Calculated properties

AgCrP2Se6 (space group C2), sheet, 2 layers by rev-vdW-DF2 -> max. atomic spin moment ms 2.853 μB